Computed values

crystal	space group	system	theory	remark	result
NbTi<sub>3</sub>	I4/mmm	-	r2SCAN	-	V/N 17.5 Å3/atom
YAu<sub>2</sub>Tl	Fm-3m	-	LDA	-	V/N 20.4 Å3/atom
BaInSnH	P3m1	-	HSE06	-	V/N 26.7 Å3/atom
La<sub>3</sub>In<sub>2</sub>Ge	P-3m1	-	PBEsol	-	V/N 27.9 Å3/atom
defect chalcopyrite ZnGa2S4	I-4	-	PBEsol on HSE06 bands+SOC	-	directionally averaged electron mobility at room temperature 296.9 cm²/Vs; μ<sub>e</sub>,ab (300 K) 311.0 cm²/Vs; mobility of electrons parallel to the c axis at room temperature 268.8 cm²/Vs; hole mobility μ<sub>h</sub> at room temperature (averaged over directions) 22.12 cm²/Vs; mobility of holes parallel to the basal plane at room temperature 22.21 cm²/Vs; hole mobility μ<sub>h</sub> along [001] at room temperature 21.95 cm²/Vs
SnGe<sub>4</sub>O<sub>9</sub>	C2	-	AM05	-	CBM effective mass 1.16 m_0
Ge<sub>3</sub>Si	Pmma	-	BLYP	-	V/N 24.5 Å3/atom
orthorhombic SrCuO<sub>2</sub>	-	+3.6% shear strain between [010] and [001]	PET-OMat-S (machine-learned potential)	-	frequency of the lowest Γ-point optical mode (negative values denote imaginary frequencies) 83.56 cm^-1
AlSiTe<sub>3</sub>	P-31m	-	r2SCAN+SOC	doubtful: it includes the strain energy of another functional's geometry	formation energy from the elements -0.32 eV per atom
BeCdZn<sub>2</sub>S<sub>4</sub>	R3m	-	MGGAC	-	CBM effective mass 0.28 m_0
InAl2P3	I-4m2	+2% biaxial strain in the (001) plane, other dimensions held	r2SCAN	-	mean nearest-neighbor separation 2.437 angstrom; shortest Al–X distance (X in the first shell) 2.410 angstrom; longest center-to-vertex distance in the Al coordination polyhedron 2.423 angstrom
stannite AZTS	-	+0.5% biaxial strain in the (110) plane	LDA	-	V/N 21.5 Å3/atom
TaWSi<sub>2</sub>C<sub>4</sub>	P3m1	-	r2SCAN	-	cell length a 3.167 angstrom; c 10.97 angstrom; crystal density 8.173 g/cm³; mean nearest-neighbor separation 1.945 angstrom
HfZrTi<sub>2</sub>Si<sub>4</sub>	Pm	-	mBEEF	-	electronic DOS in a window of about ±0.2 eV centered on the Fermi energy 0.253 states/eV per atom
aluminium monoxycarbide	I-42d	-2% uniaxial strain along [100]	r2SCAN	-	strain energy 1.369 meV per atom; σ (uniaxial, tension positive) -1.836 GPa
Ti<sub>2</sub>Pt	I4/mmm	-	PET-OMAD-S (machine-learned potential)	-	formation energy from the elements -0.72 eV per atom
Ca<sub>2</sub>Co<sub>4</sub>B<sub>4</sub>ON	Cmmm	-2.4% uniaxial strain along [100]	r2SCAN	-	longest center-to-vertex distance in the O coordination polyhedron 1.567 angstrom; mean transverse strain ε<sub>trans</sub> 0.507 %
LiAgS	Cmme	-	MACE-MPA-0 (machine-learned potential)	-	G<sub>H</sub> 13.11 GPa; polycrystalline Young's modulus (Hill) 35.17 GPa; Poisson's ratio from the Hill-averaged bulk and shear moduli 0.342; longitudinal sound velocity v<sub>l</sub> (polycrystalline) 3.642 km s⁻¹; v<sub>t</sub> (polycrystal) 1.787 km s⁻¹; Debye temperature from elastic constants 220.8 K
Ti<sub>3</sub>TaAl<sub>2</sub>C<sub>2</sub>	P3m1	-	vdW-DF-cx	-	electronic DOS in a window of about ±0.2 eV centered on the Fermi energy 0.371 states/eV per atom
ZnHg<sub>3</sub>S<sub>4</sub>	R3m	-	BEEF-vdW	-	frequency of the lowest Γ-point optical mode (negative values denote imaginary frequencies) 18.06 cm^-1
Ag<sub>3</sub>AuTeSe	R3	+0.8% biaxial strain in the (0001) plane	PBEsol	without LO-TO splitting	ω<sub>max</sub>(Γ) 197 cm^-1
HfV<sub>3</sub>CN<sub>2</sub>	Imm2	-	r2SCAN	-	electronic DOS in a window of about ±0.2 eV centered on the Fermi energy 0.599 states/eV per atom
GeSeTe	C2/m	-	rVV10	-	electronic DOS in a window of about ±0.2 eV centered on the Fermi energy 0.445 states/eV per atom
LiHfRhSi	F-43m	-	PET-MAD-S 1.6 (machine-learned potential)	-	longitudinal sound velocity v<sub>l</sub> (polycrystalline) 4.992 km s⁻¹; v<sub>t</sub> (polycrystal) 2.544 km s⁻¹; Debye temperature from elastic constants 349.1 K